According to transition-state theory on r2SCAN+rVV10, the reaction [C4H12NSi]* + Ru(PhEt)(Et-chd) → [C4H12NSi]Ru(PhEt)* + Et-chd (Ru(PhEt)(Et-chd) = (1-ethyl-1,4-cyclohexadiene)(ethylbenzene)ruthenium) at a full inhibitor layer of bis(dimethylamino)dimethylsilane (bound by SiMe2(NMe2)2 + H* → SiC4H12N* + C2H7N; 0.7 per nm²) on methylated amorphous SiO2 (a model of SiOCH), with 2.8 Si-CH3 and 1.4 OH per nm² (1.45 nm² cell, gas at 10 Pa) (remark: not checked against measurements; from a constrained structure, not a true saddle; one patch of a glass that a learned potential made; other bonds change too; the slab may have a lower form; with estimated vibrations) has a log10(net TOF / s⁻¹) at 150 °C, without competing reactions of -29.1, a log10(net TOF / s⁻¹) at 250 °C, without competing reactions of -24.0 and a log10(net TOF / s⁻¹) at 350 °C, without competing reactions of -20.6.